Computed values

When the Cd2Zn3S3Se2(11-20) surface (No. 160) (film 7.9 angstroms in thickness) is calculated with PET-OMat-S (machine-learned potential), the surface energy is 0.24 J m⁻².
When a neutral Se vacancy (next to 1 Ge and 2 Sn) in SnGeSe2 (Pmc21) (32-atom cell, from the pure elements) is calculated with rVV10, the formation energy E_f is 1.97 eV.
When a 2D sheet of Sb3GaS4Te2 is calculated with PBEsol (remark: doubtful), the electron affinity is 4.48 eV.
When a 2D sheet of TiVP2Te6 (No. 5) (layer number N = 1) is calculated with LDA, the E_vac − E_F is 4.61 eV.